First-principles data

Task: estimate the r2SCAN result for Au replacing Si near the interface of Si4O5N2 on Si(001) (3.4 Å deep in Si, measured from interface 1) (remark: one site in one model).
Answer: ε(0/-1) − E_VBM, Si 0.34 eV

Q: What does HSE06 give for N replacing Si near the interface of HfO2 on Si(001) (1.8 Å beneath the top (001) surface of Si in contact with HfO2, interface 1) (remark: one site in one model; a metastable level; includes a wider rearrangement of the stack; its rebonding leaves an atom further out short of a bond; this method missed its lab check)?
A: The ε(-2/-3) − E_VBM, Si is 0.89 eV.

Task: estimate the TASK result for H_i close to the Si(001)–Si2N2O boundary (5.6 Å deep in the Si from interface 1, bonds to 2 Si at charge +1 vs. 1 Si at charge -1) (remark: one site in one model; its depth differs with its charge; the same calculation in HSE06 missed its lab check).
Answer: ε(+1/-1) − E_VBM, Si 0.63 eV

Q: What does HISS give for a Si dangling bond (backed by three Si) with added O near the interface of nitrided SiO2 on Si(001) (1.4 Å into the Si from interface 1) (remark: one site in one model; a lower structure may be missing; the passivant also bonds to other atoms; the defect moves or rebonds away from this site; the same calculation in HSE06 missed its lab check)?
A: The ε(+1/0) − E_VBM, Si is 0.45 eV and the ε(0/-1) − E_VBM, Si is 0.81 eV.